Computed values

Formula  Space group  System  Functional  Remark  Result
bixbyite In2O3  -  Se_{O}, net spin 1 μB at charge +3 and 0 μB at charge +2, in a metastable form at charge +3  DFT-HSE06  it has rearranged away from the named sites; one charge is never the lowest (negative U); from an extrapolated curve; such barriers missed their lab check, and real ones can be far lower  classical barrier for electron capture at charge state +3 (configuration-coordinate diagram) 0.46 eV
monoclinic ZrO2  -  Mg_{Zr}, net spin 0 μB at charge 0 and 1 μB at charge -1  DFT-HSE06  one charge is never the lowest (negative U); one vibration describes it poorly; the host also self-traps holes; such barriers missed their lab check, and real ones can be far lower  classical h⁺ capture barrier (CCD curve crossing, q_initial = -1) 0.54 eV
HfZrO4  Pc  Ge on Hf's site, net spin 0 μB at charge 0 and 1 μB at charge -1  DD-r2SCAN  one charge is never the lowest (negative U); one vibration describes it poorly; from an extrapolated curve; such barriers missed their lab check, and real ones can be far lower  classical barrier for electron capture at charge state 0 (configuration-coordinate diagram) 0.01 eV; Marcus activation energy for electron capture by the defect in charge state 0 0.01 eV
β-Si3N4  -  Ti_{Si}–C_{Si}, net spin 0 μB at charge 0 and 1 μB at charge -1, in a metastable form at charge -1  HISS  such barriers missed their lab check, and real ones can be far lower  classical barrier for electron capture at charge state 0 (configuration-coordinate diagram) 1.45 eV; Marcus activation energy for electron capture by the defect in charge state 0 1.30 eV; hole capture barrier from Marcus theory (initial charge state -1) 2.37 eV
Si2N2O  Cmc21  Mn on Si's site, net spin 4 μB at charge -1 and 5 μB at charge -2  DFT-HSE06  from an extrapolated curve; such barriers missed their lab check, and real ones can be far lower  classical h⁺ capture barrier (CCD curve crossing, q_initial = -2) 1.74 eV
4H-SiC  -  F_{i}–F_{C}, on the quasi-cubic site of C, net spin 0 μB at charge +2 and 1 μB at charge +1  HISS  from an extrapolated curve; such barriers missed their lab check, and real ones can be far lower  classical barrier for electron capture at charge state +2 (configuration-coordinate diagram) 0.88 eV
cubic BN  F-43m  B_{N}, net spin 2 μB at charge 0 and 1 μB at charge -1  DFT-HSE06  the spin is unsure; from an extrapolated curve; such barriers missed their lab check, and real ones can be far lower  classical barrier for electron capture at charge state 0 (configuration-coordinate diagram) 1.77 eV; classical h⁺ capture barrier (CCD curve crossing, q_initial = -1) 1.27 eV
zinc-blende GaAs  F-43m  Zn on Ga's site next to a vacancy of As, net spin 0 μB at charge +2 and 1 μB at charge +1  DD-r2SCAN  one charge is never the lowest (negative U); such barriers missed their lab check, and real ones can be far lower  classical h⁺ capture barrier (CCD curve crossing, q_initial = +1) 0.00 eV; hole capture barrier from Marcus theory (initial charge state +1) 0.00 eV